{"formula": "α-Al2O3", "case": "Al-site Ta (Ta_Al), charge 0, spin 1, about C3 symmetry, nucleus: O with 3 Al at 1.81 to 1.97 Å and 1 Ta at 2.05 Å, 2.05 Å from the atom with the most spin, mean of 3 alike", "xc": "PBEsol on HSE06 geometries", "isotropic ¹⁷O HFCC [MHz]": 2.60, "anisotropic ¹⁷O hyperfine coupling constant b (A∥ = a + 2b) [MHz]": 2.32, "¹⁷O NQCC [MHz]": 1.77, "spin-up minus spin-down electron count in the atom's Voronoi cell [electrons]": 0.106}
{"formula": "amorphous In-Zn oxide (In:Zn = 5:1)", "case": "O atom (bonded to 4 In; 3.70 Å from the defect) at an O vacancy (charge +2; the missing O was bonded to 3 In; nearest metals In at 2.2 Å, In at 2.4 Å, In at 2.7 Å, Zn at 2.9 Å and In at 3.4 Å)", "xc": "LAK on r²SCAN geometries", "remark": "such values missed their lab check; a learned potential made the glass", "¹⁷O QCC (C_Q) [MHz]": 1.25}
{"formula": "a bilayer of WSiGeN4 (N-Si-N-W-N-Ge-N from the bottom) in AbBcBbA BcCaCcB stacking", "case": "sites lettered from the bottom, anions in capitals", "xc": "LDA", "remark": "not checked against measurements", "vertical separation between the closest atomic planes of neighboring layers [Å]": 2.949, "out-of-plane potential difference (top minus bottom, in vacuum) [mV]": -878.3, "ω_shear (rigid layers) [cm⁻¹]": 13.2, "layer-breathing mode (LBM) frequency for rigid layers [cm⁻¹]": 22.4}
{"formula": "MgO", "sg": "Fm-3m", "case": "S migration by the interstitial mechanism, path: the lowest for long-range travel, charge 0", "xc": "r2SCAN", "remark": "not checked against measurements", "migration barrier [eV]": 1.04}
{"formula": "Ti(OH)3-OTi(OH)3 + H2C2O4 Ti-O bond-cleavage step in water, on a cluster model of TiO2", "case": "3 added explicit waters, c(etchant) = 1 mol/L, via initial addition of the new group to the metal", "xc": "LC-ωPBE-D3(BJ)/SMD//B3LYP-D4", "remark": "this method missed its lab check; includes the metal's uptake of water; the metal may hold too few waters; forms with a further bridge, which can be much lower, were left out", "reactant-complex free energy at 25 °C, referenced to the free reactants [kJ mol⁻¹]": -13.2, "G_rel of the 1st TS (forming Ti–O bond, 25 °C, zero at separated reactants) [kJ mol⁻¹]": 7.6, "free-energy difference at 25 °C (first intermediate, with the bond intact and a non-water entering group attached to the metal, minus separated reactants) [kJ mol⁻¹]": -25.3, "G(INT2) − G(separated reactants) at 25 °C (bond intact, new non-aqua ligand on the metal) [kJ mol⁻¹]": -72.0, "ΔG(TS3, Ti–O cleavage) vs. separated reactants at 25 °C [kJ mol⁻¹]": -22.0, "relative free energy of the product complex (PC) at 25 °C, with the sum of the isolated reactants set to zero [kJ mol⁻¹]": -54.3}
{"formula": "pristine Cu2O (111) facet", "case": "I atom (bonded to Cu of the surface) of reacted SiH2I2 (split into H2ISi (on Cu and O) and I (on Cu)), adsorbed at an areal density of 0.81/nm²", "xc": "PBEsol ΔSCF on r²SCAN+rVV10 geometries", "remark": "its lab check passed, but had no case like this; another termination may be more stable; the surface is metastable, as it has a lower form; includes a rearrangement of the slab; other products may be lower", "I 3d5/2 BE (vs. E_vac of the adsorbate-free surface, one-point calibration to experiment) [eV]": 624.43}
{"formula": "hydrogenated amorphous silicon carbide (SiC:H) with 42% H (modelled as Si40C44H60)", "case": "reaction Si-H + HBr → Si-Br + H2 of one molecule with one Si-H bond, at one 1.49 Å bond picked for a low product, with the attacked Si bonded to 1 H and 3 C, and the leaving H to 1 Si, at the transition state", "xc": "r²SCAN+rVV10", "remark": "the glass is a bond-switching model", "wavenumber of the imaginary mode with the remaining glass immobilised [cm⁻¹]": 424, "Si(attacked)–H(leaving) distance [Å]": 1.73, "Si–Br_mol distance at the attacked Si [Å]": 3.06, "separation between the incoming molecule's Br and the transferred H [Å]": 1.84, "distance of the transferred hydrogen atom from the leaving hydrogen atom [Å]": 0.88}
{"formula": "amorphous 1:1:2 indium-gallium-zinc oxide", "case": "Ga atom (bonded to 4 O; 3.93 Å from the defect) at interstitial H (charge -1; as H on metal; nearest metals Ga at 1.6 Å, In at 2.2 Å, Zn at 2.6 Å, Zn at 2.7 Å and Ga at 3.6 Å)", "xc": "r2SCAN", "remark": "not checked against measurements; a learned potential made the glass; usually not the lowest form at this charge; includes a lasting rearrangement of the glass; without the cell's charged background, about 0.2 eV higher per unit of positive charge; with the core hole its sign may differ", "Ga 1s binding energy shift without final-state effects, relative to the Ga average in the defect-free film [eV]": 0.06, "initial-state Ga 1s core-level binding energy shift relative to the same atom in the defect-free structure [eV]": 0.39}
{"formula": "COOH adsorbed on Mo(110) precovered with 2.3 (EtCp) per nm²", "case": "1.75 nm² cell", "xc": "optB88-vdW//rev-vdW-DF2", "remark": "the same calculation in rev-vdW-DF2 missed its lab check on clean surfaces; the clean surface's cell may differ in width", "adsorption energy difference from the bare surface (positive if weaker) [eV]": 0.24}
{"formula": "clean p(2×2)-reconstructed Si0.5Ge0.5(100) surface with asymmetric dimers", "case": "surface Si atom (bonded to 2 Si and Ge, and to O of the adsorbate; 0.7 Å below the adsorbate-free surface's top heavy atom) beside intact adsorbed H2O, adsorbed at an areal density of 0.82/nm²", "xc": "PBEsol ΔSCF on r²SCAN+rVV10 geometries", "remark": "one random arrangement of the alloy", "Si 2p3/2 BE (vs. E_vac of the adsorbate-free surface, one-point calibration to experiment) [eV]": 105.06, "ΔEB(Si 2p3/2) relative to the substrate line [eV]": 0.77}
{"formula": "amorphous 1:3:6 indium-gallium-zinc oxide", "case": "Ga atom (neighbours O at 1.81, 1.90 and 1.90 Å; nearest metal Ga at 2.93 Å; 2.23 Å from the defect) with the most spin in its sphere at an O vacancy holding one H (charge 0; as H on metal; the missing O was bonded to 1 Ga and 3 Zn; nearest metals Zn at 1.8 Å, Zn at 2.0 Å, Ga at 2.2 Å, Zn at 2.5 Å and Zn at 3.2 Å)", "xc": "HSE06 on r²SCAN geometries", "remark": "not checked against measurements; a learned potential made the glass; this method's Ga and In couplings were 30 to 70% too small in two measured radicals; the isotropic part lacks core polarization; this form is never the stable one in HSE06", "A_iso(⁶⁹Ga) [MHz]": 2276, "smallest-magnitude principal component of the ⁶⁹Ga HFC tensor [MHz]": 2213, "intermediate-magnitude ⁶⁹Ga A-tensor principal component [MHz]": 2215, "largest-magnitude principal value of the ⁶⁹Ga hyperfine tensor [MHz]": 2401}
{"formula": "regular Si atom (as a self-trapping site) near the interface of amorphous HfO2 on amorphous SiO2", "case": "interface 1, depth 2.9 Å into a-SiO2, 4 oxygen neighbors", "xc": "r2SCAN", "remark": "one site in one model; shallow levels aren't counted", "thermodynamically stable charge state for all Fermi levels in the gap of amorphous HfO2 [e]": 0.00}
{"formula": "free-standing (101) slab of tetragonal (P42/nmc) ZrO2 with 6 cation layers", "case": "indexed on a 3.6 × 3.6 × 5.2 Å cell, with 2 H2O taken up on each face, doped with 2 N for O and 1 O vacancy per 45 Å² cell, dopants in the middle layers", "xc": "r²SCAN+rVV10", "remark": "not checked against measurements", "mean cation CN of N": 4, "average length of the bonds formed by nitrogen [Å]": 2.150, "average Bader charge on the nitrogen atoms [e]": -1.69, "minimum distance r_min from N to the O vacancy site [Å]": 4.37, "minimum N–N separation [Å]": 3.60, "shortest distance from O vacancy to N [Å]": 2.29}
{"formula": "added chlorine atom in amorphous TiN", "case": "not ZPE-corrected, mean across cells", "xc": "r2SCAN", "remark": "not checked against measurements; the glass itself settled at a site, which makes this unsure; a most stable site has a host atom moved to another place, and a lower one may have been missed; one hop may have a higher saddle; an unconverged hop may be higher; a site's energy may be too low, if the glass itself settled; the chain of hops may not join up in DFT; for H in metallic glasses such barriers are mostly above the measured ones; a learned potential made the glass", "diffusion barrier [eV]": 4.11}
{"formula": "the gas-phase ligand exchange WH2(CH3)4 + SiH4 → WH3(CH3)3 + SiH3CH3", "xc": "transition-state theory with Eckart tunneling on CCSD(T)//ωB97X-D3(BJ)", "remark": "not checked against measurements; part of the path wasn't followed, so the barrier may be higher; its basis overbinds saddles with such heavy atoms, so the barrier is probably too low", "common logarithm of the high-pressure limiting rate coefficient in cm³ molecule⁻¹ s⁻¹ at 100 °C": -21.1, "common logarithm of the high-pressure limiting rate coefficient in cm³ molecule⁻¹ s⁻¹ at 200 °C": -19.7, "common logarithm of the high-pressure limiting rate coefficient in cm³ molecule⁻¹ s⁻¹ at 300 °C": -18.8, "common logarithm of the high-pressure limiting rate coefficient in cm³ molecule⁻¹ s⁻¹ at 400 °C": -18.2}
{"formula": "ordered In0.5Al0.5P", "sg": "#115", "case": "In-site K (K_In)", "xc": "r²SCAN with HSE06 band edges", "remark": "a further charge may be stable", "maximum stable charge state [e]": 1, "lower limit of the stable charge states [e]": -2}
{"formula": "Ga vacancy near the GaN(0001)/Al2SiO5 interface", "case": "6.1-Å depth in GaN relative to interface 1, (0001) (Ga-polar) GaN face adjoining Al2SiO5, bonded to 4 N atoms", "xc": "HSE06", "remark": "one site in one model; the defect moves or rebonds away from this site; this method missed its lab check", "Fermi-contact term A_iso for N-14, atom of highest spin density, q = +2 [MHz]": 54.7}
{"formula": "isolated (0001)-oriented La2O3 film with 6 cation layers, taken from the hexagonal P-3m1 structure", "case": "indexed on a 3.9 × 3.9 × 6.1 Å cell, 2×2 cell, bare, doped with 1 Si for La and 1 N for O per 53 Å² cell, dopants in the second cation layer", "xc": "LDA on r²SCAN+rVV10 geometries", "remark": "the same calculation in r2SCAN+rVV10 missed its lab check", "segregation energy relative to the film center (negative = favorable) [eV per Si]": -0.166}
{"formula": "aqueous equilibrium [Ce(H2O)8]³⁺ + C10H12N2O8⁴⁻ ⇌ [Ce(C10H12N2O8)(H2O)2]⁻ + 6 H2O", "case": "ligand, in any protonation state: ethylenediaminetetraacetate", "xc": "r²SCAN-D4/SMD//B3LYP-D4 with 12 explicit outer waters", "remark": "the same calculation in ωB97M-V/SMD missed its lab check; the method's mean absolute error on like measurements is 2.9 log units; Ce's f orbital was held fixed, which can move it by several kJ/mol", "log10 K_assoc at T = 25 °C": 30.8}
{"formula": "AlN", "case": "Al-site Ta (Ta_Al), charge 0, spin 1, about C3v symmetry, nucleus: Ta with 5 N at 2.04 to 2.65 Å, part of the defect and with the most spin", "xc": "PBEsol on HSE06 geometries", "spin-up minus spin-down electron count in the atom's Voronoi cell [electrons]": 1.155}
{"formula": "amorphous In-Zn oxide (In:Zn = 1:5)", "case": "O atom (bonded to 1 In and 2 Zn; 2.91 Å from the defect) at two interstitial H from a split H2 (charge 0; as one H on metal and a hydroxyl; the metals nearest to either H are Zn at 1.6 Å, Zn at 2.4 Å, Zn at 2.5 Å, In at 2.6 Å and In at 2.7 Å)", "xc": "HSE06 on r²SCAN geometries", "remark": "such values missed their lab check; a learned potential made the glass; includes a lasting rearrangement of the glass", "¹⁷O QCC (C_Q) [MHz]": 5.02}
{"formula": "mixed adlayer of H2S, SH and H on sphalerite-structure ZnS(110), formed by adsorbing one molecule per top-layer Zn and dissociating a third of the molecules", "case": "band of the rock of CH3 bonded to Si (the highest in wavenumber of 3 such; 3 modes per cell) at the reacting site after the step S-H* + SiMe3(NMe2) → S-SiMe3* + HNMe2, cell covering 1.2 square nanometres", "xc": "PBEsol", "remark": "the product may have lower forms", "ω_harm (intensity-weighted mean) [cm⁻¹]": 831}
{"formula": "magnesium at the coincidence-lattice interface of molybdenum (110) with the nitrogen-terminated (111) face of TiN", "case": "on the highest-compression Mo site, 1 solute per 0.98 nm², 14:13 surface-cell ratio, 0.8° in-plane rotation, TiN under 0.2% and -2.7% strain", "xc": "r2SCAN", "remark": "not checked against measurements; an idealized interface, with no sites tried inside the TiN", "solute segregation energy, referenced to a substitutional site in bulk Mo (negative values favour segregation) [eV]": -0.88}
{"formula": "MoP", "sg": "#187", "case": "B interstitial (B_i), minimum-energy position, 3 P and 6 Mo around B, α-B (rhombohedral) as the reservoir", "xc": "r2SCAN", "remark": "not checked against measurements", "heat of solution without zero-point correction [eV]": 2.47}
{"formula": "interstitial-type O defect near the interface of an orthorhombic Hf0.5Zr0.5O2(100) layer on non-crystalline SiO2", "case": "3.0 Å into the orthorhombic Hf0.5Zr0.5O2 from interface 2, bonded to 1 Hf + 2 Zr at charge +1, bonded to 1 Hf + 2 Zr at charge -2", "xc": "HSE06", "remark": "one site in one model; the defect moves or rebonds away from this site; its depth differs with its charge", "net spin magnetic moment in charge state -2 [μB]": 0.00, "nearest-neighbor distance of the O atom, to Zr, charge state -2 [Å]": 1.990, "net atomic charge on the O atom from IAO population analysis, charge state -2 [e]": -0.78}
{"formula": "amorphous In-Ga-O with In:Ga = 1:5", "case": "Ga atom (bonded to 5 O; 3.67 Å from the defect) at an O vacancy (charge +2; the missing O was bonded to 1 In and 2 Ga; nearest metals Ga at 2.5 Å, In at 2.7 Å, In at 3.4 Å, Ga at 3.6 Å and Ga at 3.7 Å)", "xc": "r2SCAN", "remark": "such values missed their lab check; a learned potential made the glass; includes a lasting rearrangement of the glass", "gallium-71 quadrupolar coupling C_Q [MHz]": -16.8, "quadrupolar asymmetry": 0.81}
{"formula": "bare Al(111)", "case": "ordered monolayer of the sulfonic acid C12H26O3S (R-SO3H → RSO3* + ½ H2, R = dodecyl), 3.63 molecules per nm², 1 per cell", "xc": "BEEF-vdW on rev-vdW-DF2 geometries", "remark": "not checked against measurements", "work function Φ of the uncoated substrate [eV]": 4.28}
{"formula": "PtAl2", "sg": "#225", "case": "vacancy-mediated migration of Co, substitutional on the Al site, paired with V_Al", "xc": "r2SCAN", "remark": "this method missed its lab check", "Ea for diffusion at constant cv [eV]": 0.87}
{"formula": "amorphous In-Ga-Zn oxide (In:Ga:Zn = 3:1:1)", "case": "O atom (neighbours In at 2.13 Å (which has 5 O), In at 2.13 Å (6 O), In at 2.14 Å (6 O), In at 2.35 Å (5 O)), defect-free, quenched sample 8, 1 eV broadening, energy scale calibrated to ZnO's measured peak", "xc": "r²SCAN with a full core hole", "remark": "such values missed their lab check; a learned potential made the glass", "oxygen K-edge photoabsorption onset (defined by σ reaching 0.25 Mb) [eV]": 531.80, "center of mass of the O K-edge XAS spectrum between 528 and 548 eV [eV]": 538.18, "O K-edge NEXAFS peak position (1st of 2) [eV]": 533.2, "energy position of oxygen K-edge XANES peak 2 of 2 [eV]": 538.5}
{"formula": "reaction Ru(C2H5)Cp(CO)2* → RuCp(CO)2* + C2H5* on Ru(10-15)", "xc": "harmonic transition-state theory on RPBE//rev-vdW-DF2", "remark": "an adsorbate's ring lies on the surface, and has nearly left its metal", "log10 of the reverse rate constant in s⁻¹ at 300 °C, per site at unit coverages": -14.2}
{"formula": "Pca2₁ ZrO2 with 6.25% Al on cation sites and 3.12% Cl on anion sites", "case": "fully relaxed (zero stress), one Zr30Al2O62Cl2 SQS realization, single ferroelectric domain, Voigt axes 1 ∥ long lattice vector and 3 ∥ P counted from fluorite", "xc": "r²SCAN+rVV10", "remark": "not checked against measurements; uncertain, as one strain is very soft", "piezoelectric modulus d33 [pm/V]": -2.9, "piezoelectric modulus d31 [pm/V]": -7.0, "piezoelectric modulus d32 [pm/V]": -3.5, "piezoelectric modulus d15 [pm/V]": -7.0, "piezoelectric modulus d24 [pm/V]": 6.7}
{"formula": "m-ZrO2 (111) slab in vacuum (P21/c, 6 cation layers)", "case": "2 Zr of the outermost cation layer replaced by Al, with 1 O vacancy, per 49 Å² cell, no adsorbates", "xc": "r²SCAN on r²SCAN+rVV10 geometries", "remark": "not checked against measurements", "solution energy E_sol with respect to α-alumina and monoclinic ZrO2 [eV per Al]": 0.643, "vacuum-level step change ΔΔE_vac (doped minus undoped, dopant side minus opposite side) [eV]": 0.28}